Simulation summary

| crystal | case | method | remark | A_iso(¹¹⁵In) [MHz] | ¹¹⁵In hyperfine interaction along the principal axis of weakest coupling [MHz] | principal ¹¹⁵In hyperfine coupling constant of intermediate magnitude [MHz] | principal hyperfine parameter A_ii of ¹¹⁵In (largest in magnitude) [MHz] |
|---|---|---|---|---|---|---|---|
| a-InGaZnO (In:Ga:Zn = 2:3:1) | In atom (neighbours O at 2.10, 2.10, 2.13, 2.21 and 2.33 Å; nearest metal In at 2.99 Å; 1.94 Å from the defect) at an O vacancy with one H 3.0 Å away (charge 0; as H on metal; the missing O was bonded to 2 In, 1 Ga and 1 Zn; the metals nearest to the vacant site are In at 1.9 Å, In at 2.0 Å, In at 2.6 Å, In at 2.9 Å and In at 3.4 Å) | r²SCAN | not checked against measurements; a learned potential made the glass; the structure isn't a minimum in HSE06; this method's Ga and In couplings were 30 to 70% too small in two measured radicals; the isotropic part lacks core polarization; this form is never the stable one in HSE06 | 939 | 890 | 892 | 1034 |
| amorphous InGaZnO4 (a-InGaZnO4) | In atom (neighbours O at 2.05, 2.12, 2.23 and 2.29 Å; nearest metal Zn at 3.17 Å; 3.93 Å from the defect) at an O vacancy holding one H (charge 0; as H on metal; the missing O was bonded to 3 In; nearest metals In at 2.0 Å, In at 2.2 Å, In at 2.3 Å, Zn at 3.1 Å and In at 3.1 Å) | HSE06 on r2SCAN geometries | not checked against measurements; a learned potential made the glass; the structure isn't a minimum in HSE06; it may ionize in a larger cell; this method's Ga and In couplings were 30 to 70% too small in two measured radicals; the isotropic part lacks core polarization; this form is never the stable one in HSE06 | 799 | 770 | 774 | 853 |
| a-InGaZnO (In:Ga:Zn = 3:2:1) | In atom (neighbours O at 2.03, 2.07, 2.14, 2.14 and 2.31 Å; nearest metal In at 3.02 Å; 2.53 Å from the defect) at an O vacancy with one H 3.1 Å away (charge 0; as H on metal; the missing O was bonded to 2 In and 2 Ga; the metals nearest to the vacant site are Zn at 2.2 Å, In at 2.2 Å, In at 2.3 Å, In at 2.5 Å and Ga at 3.6 Å) | HSE06 on r2SCAN geometries | not checked against measurements; a learned potential made the glass; it may ionize in a larger cell; this method's Ga and In couplings were 30 to 70% too small in two measured radicals; the isotropic part lacks core polarization; this form is never the stable one in HSE06 | 221 | 218 | 218 | 226 |
| non-crystalline In-Zn oxide of metal composition In:Zn = 5:1 | In atom (neighbours O at 2.13, 2.16, 2.21, 2.22, 2.25 and 2.29 Å; nearest metal Zn at 3.09 Å; 4.9 Å from the defect) at an O vacancy with one H 2.3 Å away (charge 0; as H on metal; the missing O was bonded to 3 In; the metals nearest to the vacant site are In at 1.9 Å, In at 2.1 Å, In at 2.2 Å, In at 2.9 Å and In at 3.3 Å) | HSE06 on r2SCAN geometries | not checked against measurements; a learned potential made the glass; it may ionize in a larger cell; this method's Ga and In couplings were 30 to 70% too small in two measured radicals; the isotropic part lacks core polarization; this form is never the stable one in HSE06 | 92.1 | 89.4 | 89.7 | 97.3 |
| a-InGaZnO (In:Ga:Zn = 5:1:6) | In atom (neighbours O at 2.14, 2.14, 2.17, 2.20, 2.25 and 2.25 Å; nearest metal Zn at 2.89 Å; 5.0 Å from the defect) at an O vacancy holding one H (charge 0; as H on metal; the missing O was bonded to 1 In, 1 Ga and 1 Zn; nearest metals Zn at 1.7 Å, Ga at 1.8 Å, In at 2.3 Å, Zn at 3.4 Å and Zn at 3.5 Å) | LAK on r2SCAN geometries | not checked against measurements; a learned potential made the glass; it may ionize in a larger cell; the isotropic part lacks core polarization; this form is never the stable one in HSE06 | 94.0 | 88.0 | 89.0 | 105 |
| non-crystalline In-Zn oxide of metal composition In:Zn = 2:1 | In atom (neighbours O at 2.13, 2.17, 2.17 and 2.18 Å; nearest metal Zn at 3.10 Å; 2.05 Å from the defect) with the most spin in its sphere at an O vacancy holding one H (charge 0; as H on metal; the missing O was bonded to 2 In and 1 Zn; nearest metals In at 2.1 Å, In at 2.2 Å, Zn at 2.8 Å, In at 3.5 Å and Zn at 3.7 Å) | HSE06 on r2SCAN geometries | not checked against measurements; a learned potential made the glass; it may ionize in a larger cell; this method's Ga and In couplings were 30 to 70% too small in two measured radicals; the isotropic part lacks core polarization; this form is never the stable one in HSE06 | 5174 | 5080 | 5086 | 5356 |
| non-crystalline In-Zn oxide of metal composition In:Zn = 1:1 | In atom (neighbours O at 2.10, 2.14, 2.20, 2.23, 2.26 and 2.39 Å; nearest metal Zn at 2.89 Å; 5.44 Å from the defect) at an O vacancy holding one H (charge 0; as H on metal; the missing O was bonded to 1 In and 2 Zn; nearest metals Zn at 1.8 Å, Zn at 1.9 Å, In at 2.7 Å, Zn at 3.2 Å and Zn at 3.7 Å) | LAK on r2SCAN geometries | not checked against measurements; a learned potential made the glass; the isotropic part lacks core polarization; this form is never the stable one in HSE06 | 26.9 | 25.9 | 26.8 | 28.2 |
| a-InGaZnO (In:Ga:Zn = 2:1:2) | In atom (neighbours O at 2.05, 2.08, 2.18 and 2.24 Å; H at 2.23 Å; nearest metal In at 3.13 Å; 1.89 Å from the defect) at an O vacancy with one H 3.6 Å away (charge 0; as H on metal; the missing O was bonded to 1 In, 1 Ga and 1 Zn; the metals nearest to the vacant site are In at 1.9 Å, In at 2.0 Å, In at 2.1 Å, In at 3.3 Å and In at 3.8 Å) | HSE06 on r2SCAN geometries | not checked against measurements; a learned potential made the glass; this method's Ga and In couplings were 30 to 70% too small in two measured radicals; the isotropic part lacks core polarization; this form is never the stable one in HSE06 | 764 | 701 | 712 | 879 |
| amorphous In-Ga-Zn oxide (In:Ga:Zn = 4:2:3) | In atom (neighbours O at 2.07, 2.12, 2.13, 2.16 and 2.34 Å; nearest metal Zn at 3.11 Å; 5.35 Å from the defect) at an O vacancy holding one H (charge 0; as H on metal; the missing O was bonded to 3 In; nearest metals In at 2.1 Å, In at 2.2 Å, In at 2.3 Å, Ga at 3.0 Å and Zn at 3.4 Å) | r²SCAN | not checked against measurements; a learned potential made the glass; it may ionize in a larger cell; this method's Ga and In couplings were 30 to 70% too small in two measured radicals; the isotropic part lacks core polarization; this form is never the stable one in HSE06 | 122 | 121 | 122 | 123 |
| amorphous In-Ga-Zn oxide (In:Ga:Zn = 3:1:2) | In atom (neighbours O at 2.13, 2.20, 2.23 and 2.27 Å; H at 1.79 Å; nearest metal Ga at 2.97 Å; 1.79 Å from the defect) at an O vacancy with one H 2.7 Å away (charge 0; as H on metal; the missing O was bonded to 1 In, 1 Ga and 2 Zn; the metals nearest to the vacant site are Ga at 1.7 Å, In at 2.0 Å, Zn at 2.8 Å, Zn at 3.0 Å and Zn at 3.0 Å) | r²SCAN | not checked against measurements; a learned potential made the glass; it may ionize in a larger cell; this method's Ga and In couplings were 30 to 70% too small in two measured radicals; the isotropic part lacks core polarization; this form is never the stable one in HSE06 | 393 | 327 | 333 | 517 |
| a-InGaZnO (In:Ga:Zn = 10:1:1) | In atom (neighbours O at 1.98, 1.99, 2.08 and 2.10 Å; nearest metal In at 3.20 Å; 5.45 Å from the defect) at an O vacancy holding one H (charge 0; as H on metal; the missing O was bonded to 2 In and 1 Ga; nearest metals Ga at 2.1 Å, In at 2.4 Å, In at 2.8 Å, In at 3.2 Å and In at 3.5 Å) | LAK on r2SCAN geometries | not checked against measurements; a learned potential made the glass; it may ionize in a larger cell; the isotropic part lacks core polarization; this form is never the stable one in HSE06 | 69.0 | 66.0 | 68.0 | 74.0 |